First-principles data

With MACE-MPA-0 (machine-learned potential), we obtain for intermetallic Co₂NiAg (P4mm) a bulk modulus of 150 GPa. With EAM (force field), we obtain for Pt4Cu5Al (P-1) a bulk modulus of 163 GPa. With DFT-PBEsol, we obtain for GeS₂-II a bulk modulus of 21 GPa. Experiment gives GeS2 (amorphous) a bulk modulus of 13.5 GPa. With MACE-MPA-0 (machine-learned potential), we obtain for intermetallic Ir₆CoGa₅ (Immm) a bulk modulus of 243 GPa.